compound & space group & case & theory & remark & result \\
\hline
the gas-phase ligand exchange Sc(C2H5)Br2 + Zn(C2H5)2 → Sc(C2H5)2Br + Zn(C2H5)Br & - & - & collision-limit rate theory on r2SCAN-D4//ωB97X-D3(BJ) & not checked against measurements; no saddle was found, and the real rate may be far lower & log10 of an upper bound on the rate constant in cm³ molecule⁻¹ s⁻¹ (100 °C, high-pressure limit) -16.7; log10 of an upper bound on the rate constant in cm³ molecule⁻¹ s⁻¹ (200 °C, high-pressure limit) -15.2; log10 of an upper bound on the rate constant in cm³ molecule⁻¹ s⁻¹ (300 °C, high-pressure limit) -14.2; log10 of an upper bound on the rate constant in cm³ molecule⁻¹ s⁻¹ (400 °C, high-pressure limit) -13.5 \\
α-quartz SiO$_2$ & - & $\mathrm{S_{O}}$-$\mathrm{S_{O}}$ pair, charge +1, spin 1/2, about C2 symmetry, nucleus: O with 2 Si at 1.59 to 1.63 Å, 3.17 Å from the atom with the most spin, mean of 2 alike & HSE06 & - & isotropic ¹⁷O hyperfine coupling a -0.61 MHz; axial ¹⁷O hyperfine coupling b (A∥ = a + 2b) -0.86 MHz; quadrupole coupling eQVzz/h of ¹⁷O -5.41 MHz; field-gradient asymmetry η 0.11; net spin on the atom (in its Voronoi cell) 0.004 electrons; net p spin on the atom (in its PAW sphere) 0.003 electrons \\
zinc-blende ZnS & F$\bar{4}$3m & $\mathrm{H_{S}}$ center, best-case growth conditions for incorporation, μ_H = -0.71 eV and μ_S = -1.97 eV with the elemental standard states as zero & r2SCAN with HSE06 band edges & not checked against measurements & formation energy with Fermi level at valence band top (charge +1) 0.37 eV; formation energy with Fermi level at valence band top (charge -1) 5.30 eV; formation energy with Fermi level at valence band top (charge -2) 9.13 eV; formation energy with Fermi level in mid gap 2.06 eV \\
In-Ga-Zn oxide (amorphous, 2:1:2 metal atomic ratio) & - & O atom (of a hydroxyl; neighbours Zn at 1.96 Å (which has 4 O), Zn at 2.01 Å (4 O), In at 2.28 Å (6 O); H at 0.981 Å; 0.98 Å from the defect) at interstitial H (charge +1; as a hydroxyl; nearest metals Zn at 2.5 Å, Zn at 2.5 Å, Ga at 2.5 Å, In at 2.7 Å and In at 3.2 Å), spectrum broadened by 1 eV, photon energies calibrated using the experimental ZnO peak & r2SCAN with a full core hole & such values missed their lab check; a learned potential made the glass & onset of the O K-edge absorption (where the cross-section reaches 0.25 Mb) 533.92 eV; centroid of the O K-edge absorption (over 528 to 548 eV) 539.40 eV; peak energy of the O K-edge absorption (the only peak) 536.7 eV \\
As_2O≡Ga• centre near the interface of Al$_2$O$_3$ on cation-terminated In$_{0.5}$Ga$_{0.5}$As(001) & - & 0.5 Å into the In0.5Ga0.5As from interface 1, the upper cation-terminated (001) face of In0.5Ga0.5As against Al2O3, total charge 0, reaction: Ga-H + H2O → Ga-OH + H2 & RPBE + transition-state theory with a kT/h prefactor & one path at one site in one model; not checked against measurements & log10 of the zero-point-corrected forward rate per second (at 125 °C) 0.5; log10 of the zero-point-corrected forward rate per second (at 400 °C) 5.8 \\
bare (0001)-oriented Ru & - & band of the antisymmetric Mo-Cl stretch of Cl bonded to Mo and Ru (one mode per cell) at the reacting site after the step MoCl4* → MoCl3* + Cl* (earlier: MoCl5 dissociates at its bond to Cl), 1.0 nm² supercell & r2SCAN+rVV10 & such values missed their lab check in r2SCAN+rVV10; the product may have lower forms & harmonic wavenumber 319 cm-1 \\
In-Ga-Zn oxide (amorphous, 4:1:1 metal atomic ratio) & - & O atom (bonded to 2 In and 1 Ga; 2.61 Å from the defect) at an O vacancy with one H 2.5 Å away (charge -1; as H on metal; the missing O was bonded to 4 In; the metals nearest to the vacant site are In at 1.9 Å, In at 2.0 Å, In at 2.0 Å, In at 2.4 Å and In at 3.7 Å) & LAK on r2SCAN geometries & such values missed their lab check; a learned potential made the glass; the structure isn't a minimum in HSE06; it may ionize in a larger cell; metals trap two of the electrons, and in HSE06 such forms are almost never as stable as charge +1; includes a lasting rearrangement of the glass & quadrupole coupling C_Q of ¹⁷O 4.78 MHz \\
NH$_2$/NH-terminated a-Si$_3$N$_4$ (4.3 NH$_2$ nm⁻², 4.3 NH nm⁻²) & - & etch step (*N)2(*NH)SiF + HF(g) + NH3(g) → (*N)(*NH)SiF2 + *NH + NH3(g) (HF breaking the Si-N back bond (to *N), with NH3 as the proton's relay), at the Si atom initially bonded to one F (1.61 Å) and three N (1.70, 1.78, 1.82 Å), 1.78 Å bond cleaved, 1.16 nm² surface cell & r2SCAN+rVV10 & one patch of a glass that a learned potential made; one site of one small amorphous model; the surface is metastable, as it has a lower form & highest occupied level of the slab (before the step, relative to vacuum) -4.74 eV; lowest unoccupied level of the slab (before the step, relative to vacuum) -0.89 eV \\
Pd & Fm-3m & interstitial I, most stable site, I next to 10 Pd, host Pd displaced off the lattice sites & r2SCAN & run without spin, though r2SCAN would give the crystal moments; rough, from a coarse k-mesh & relaxation volume 37.4 Å³ \\
adsorbed H on Si-precovered (15.3 nm⁻²) Ni-terminated δ-Ni$_2$Si(100) (cell axes ordered b < a < c) & - & 1.05 nm² surface supercell & r2SCAN+rVV10//rev-vdW-DF2 & the same calculation in rev-vdW-DF2 missed its lab check on clean surfaces & formation energy (against H2(g)) -0.40 eV; change in adsorption energy from the clean surface (positive if weaker) -0.06 eV \\
bare Pt(111) & - & C atom (in C2H5Al; bonded to 3 H and C) of reacted AlEt3 (split into C2H5Al (on Pt) and 2 × C2H5 (on Pt)), coverage 0.94 per nm² & PBEsol ΔSCF on r2SCAN+rVV10 geometries & its lab check passed, but had no case like this; other products may be lower; a charge-transfer final state, so the main line may lie higher & core-level C 1s binding energy (from the Fermi level, calibrated to one measured line) 284.34 eV \\
GaN:Ca (P63mc, [Ca] = 2.7×10²¹ cm⁻³, 6.25% of Ga sites) & - & periodically doped with neutral impurities, r2SCAN cell parameters from before doping, excluding SOC & r2SCAN & not checked against measurements; the valence band edge is ill-defined & calculated mean energy of the minority-spin impurity band in the gap (above the valence band edge) 0.29 eV; calculated bottom of the minority-spin impurity band in the gap (above the valence band edge) 0.04 eV; calculated top of the minority-spin impurity band in the gap (above the valence band edge) 0.47 eV; filling of the minority-spin impurity band in the gap 50 %; share on Ca of the minority-spin impurity band in the gap 11 %; share on Ca's neighbors of the minority-spin impurity band in the gap 69 % \\
clean GaAs(001)(2×4)-β2 & - & reaction Sb(CH3)3(g) → Sb(CH3)2* + CH3* (dissociative adsorption) at the two atoms of one dimer (bare As and bare As), first-layer dimer, supercell area 2.55 nm² & transition-state theory on r2SCAN+rVV10 & this method missed its lab check on barriers; a higher saddle may lie on the way; the adsorbed state is at another site & log10 of the rate constant of crossing the barrier in s⁻¹ (from the adsorbed state, 400 °C) -10.3; log10 of the rate constant of crossing the barrier in s⁻¹ (from the adsorbed state, 550 °C) -6.0; log10 of the rate constant of crossing the barrier in s⁻¹ (from the adsorbed state, 700 °C) -3.1 \\
beta-SiC & - & $\mathrm{H_{i}}$-$\mathrm{Al_{Si}}$ pair, 3C polytype, charge state 0, point group Cs & r2SCAN & - & bond length H-C (at the defect) 1.105 Å; bond length Al-H (at the defect) 1.685 Å; net spin moment 0 μB \\
CoSi & P213 & I migration by the interstitial mechanism, at rest I takes a site of Si and pushes that atom out & PBEsol + harmonic transition-state theory on rescaled r2SCAN geometries and vibrations & not checked against measurements; the small cell strains the interstitial, raising its energy; the small cell strains the saddle, raising its energy; one saddle of the network is mostly a move of host atoms, with an assumed prefactor; most of the impurity would be trapped at vacancies, so a measured diffusivity would be lower & log10 of the diffusivity in m²/s (100 °C) -43.5; log10 of the diffusivity in m²/s (400 °C) -27.6; log10 of the diffusivity in m²/s (800 °C) -20.3; activation energy of diffusion (Arrhenius slope at 400 °C) 2.63 eV; log10 of the diffusion prefactor D0 in m²/s (400 °C) -7.9 \\
gaseous Ti(SiF2I)I3 & - & - & ωB97X-D3(BJ) & - & dipole moment 2.72 D \\
B adatom on bare ZrN(100) & - & - & rev-vdW-DF2 & not checked against measurements; the program warned about an electronic state & adsorption energy from the free atom (negative if bound) -5.264 eV \\
interstitial H near the interface of amorphous Al2O3 on SnO(001) & - & z = 4.9 Å into a-Al$_2$O$_3$ (z = 0 at interface 2), nearest bonded atoms 1 O at q = +1 and 2 Al at q = -1 & r2SCAN+rVV10 & one site in one model; its depth differs with its charge; the same calculation in HSE06 missed its lab check & effective correlation energy U (charge 0) -2.41 eV \\
reaction Ir(EtCp)(cod)* → Ir(cod)* + (EtCp)* on Ir(111) precovered with 3.7 CO per nm² & - & 1.61 nm² cell, cod: 1,5-cyclooctadiene & RPBE//rev-vdW-DF2 & the barrier may be too high, as the path starts above the reactants' lowest state; DFT didn't follow the whole path; the reactant is unbound in this method, so this means little & activation barrier from the adsorbed reactant 1.55 eV \\
β-Ga$_2$O$_3$ & - & $\mathrm{W_{Ga}}$ center, charge 0, spin 3/2, on the Ga site with 6 O at a mean 2.00 Å, about Cs symmetry, nucleus: W with 6 O at 2.07 to 2.14 Å, part of the defect and with the most spin & HSE06 & - & net spin on the atom (in its Voronoi cell) 2.296 electrons; net s spin on the atom (in its PAW sphere) 0.120 electrons; net p spin on the atom (in its PAW sphere) 0.004 electrons; net d spin on the atom (in its PAW sphere) 2.161 electrons; net f spin on the atom (in its PAW sphere) 0.002 electrons \\
hexagonal WC (tungsten carbide) & P$\bar{6}$m2 & WC-type, [2$\bar{1}$$\bar{1}$0] tension under a constant hydrostatic pressure of 4 GPa, other stress components relaxed, stress and strain relative to the hydrostatic state & r2SCAN & - & volume change (at 30% tensile strain) 9.9 % \\
amorphous In-Zn oxide (In:Zn = 1:3) & - & O atom (of a hydroxyl; neighbours Zn at 1.97 Å (which has 4 O), Zn at 2.07 Å (4 O), In at 2.27 Å (5 O); H at 0.969 Å; 0.97 Å from the defect) at interstitial H (charge +1; as a hydroxyl; nearest metals Zn at 2.4 Å, Zn at 2.5 Å, Zn at 2.7 Å, In at 2.8 Å and Zn at 3.0 Å), 1 eV broadening, energy scale calibrated to ZnO's measured peak & r2SCAN with half a core hole & such values missed their lab check; a learned potential made the glass & onset of the O K-edge absorption (where the cross-section reaches 0.25 Mb) 534.01 eV; centroid of the O K-edge absorption (over 528 to 548 eV) 540.07 eV; peak energy of the O K-edge absorption (1st of 3 peaks) 536.1 eV; peak energy of the O K-edge absorption (2nd of 3 peaks) 538.6 eV; peak energy of the O K-edge absorption (3rd of 3 peaks) 544.7 eV \\
out-diffusion of fluorine at the (111) face of molybdenum & - & 9.7 F/nm² adlayer (5/cell), weakest-bound atom, 2.15–4.3 Å deep → subsurface ≤ 2.15 Å deep, most stable site of each range, rest on the surface & RPBE + harmonic transition-state theory on rescaled rev-vdW-DF2 geometries and vibrations & not checked against measurements; metastable, as a structure with another adatom moved lies lower & log10 of the rate constant in s⁻¹ (200 °C) 10.8; log10 of the rate constant in s⁻¹ (300 °C) 11.2; log10 of the rate constant in s⁻¹ (400 °C) 11.5 \\
ZrSSe/GaSe van der Waals bilayer in AbbA BaC stacking, upper ZrSSe layer with S facing GaSe, Se facing vacuum and Zr in between & - & stacking order: bottom → top, anions: uppercase, in-plane lattices: strained to match & optB86b-vdW & not checked against measurements & valence band maximum relative to the vacuum above -6.012 eV; conduction band minimum relative to the vacuum above -5.326 eV \\
MoO$_2$Cl$_2$ on clean Ag(111) & - & adsorbed without dissociation, 0.87/nm² & rev-vdW-DF2 & - & shortest bond from adsorbate Mo to surface Ag 2.98 Å \\
Al(CH$_3$)$_2$Cl$_2$* + ZrCl$_3$* → Zr(CH$_3$)Cl$_3$* + Al(CH$_3$)Cl$_2$* on the Al-terminated (110) surface of D0₂₃ ZrAl$_3$ & - & - & optB88-vdW//rev-vdW-DF2 & the same calculation in rev-vdW-DF2 missed its lab check; the saddle is only one stage's, and another may be higher; DFT didn't follow the whole path & activation barrier from the separately adsorbed reactants 0.66 eV \\
I transfer from adsorbed SiICH3 to the Si/Ti-terminated C54-TiSi2(131) surface (unit cell with a < b < c) to give SiCH3* and I* & - & - & r2SCAN+rVV10//rev-vdW-DF2 & not checked against measurements & reaction energy (each species adsorbed separately) -1.07 eV \\
H-terminated Ge(110) (one H per surface Ge atom) & - & etch step (*Ge)(*GeH)2GeH + CF2(g) → (*Ge)(*GeH)GeH-CF2-*GeH (CF2 inserting into the Ge-Ge chain bond), 1.36 nm² supercell & transition-state theory on HSE06-D3(BJ)//r2SCAN+rVV10 & r2SCAN+rVV10 missed its lab check on barriers; a barrierless path may exist & log10 of the rate of crossing the barrier in s⁻¹ (from the gas at 1 Torr, per free site, 25 °C) -11.6; log10 of the rate of crossing the barrier in s⁻¹ (from the gas at 1 Torr, per free site, 250 °C) -6.0; log10 of the rate of crossing the barrier in s⁻¹ (from the gas at 1 Torr, per free site, 600 °C) -2.9; log10 of the rate constant of crossing the barrier in s⁻¹ (from the adsorbed state, 25 °C) -3.4 \\
amorphous In-Zn oxide (In:Zn = 1:5) & - & O atom (bonded to 1 In and 3 Zn; 2.97 Å from the defect) at two interstitial H from a split H2 (charge 0; as one H on metal and a hydroxyl; the metals nearest to either H are Zn at 1.7 Å, Zn at 1.7 Å, Zn at 2.3 Å, Zn at 2.4 Å and Zn at 2.6 Å) & HSE06 on r2SCAN geometries & such values missed their lab check; a learned potential made the glass & quadrupole coupling C_Q of ¹⁷O -2.47 MHz \\
C & Fd-3m & Li on C's site, net spin 1 μB at charge -2 and 0 μB at charge -3 & r2SCAN + one-dimensional multiphonon theory with HSE06 coupling & an unsure charge correction; the carrier changes its orbital on the way; other routes probably dominate; the repulsion is overstated; such values missed their lab check badly, and real capture can be far faster & direct multiphonon capture cross-section at 300 K (electron capture at charge -2) 9.3e-23 cm² \\
extra O atom at an interstitial site near the amorphous ZrO$_2$/amorphous Al$_2$O$_3$ interface & - & a-Al$_2$O$_3$, distance to interface 1 = 1.5 Å, q = +2: bonds to 1 Al + 3 Zr, q = -2: bonds to 3 Al + 1 Zr & TASK & one site in one model; shallow levels aren't counted; includes a wider rearrangement of the stack; the defect moves or rebonds away from this site; its depth differs with its charge & stable charge with the Fermi level at the VBM of amorphous ZrO2 2 e; stable charge with the Fermi level at the CBM of amorphous ZrO2 -2 e \\
orthorhombic RhSi (rhodium silicide) & Pnma & $\mathrm{Ag_{Rh}}$ center, rich limits from the elemental reference phases or the onset of spontaneous vacancy formation, neglecting secondary compound phases & optB86b-vdW on r2SCAN geometries & not checked against measurements & solution energy (Rh-rich, Ag from bulk Ag) 2.13 eV; solution energy (Si-rich, Ag from bulk Ag) 0.56 eV \\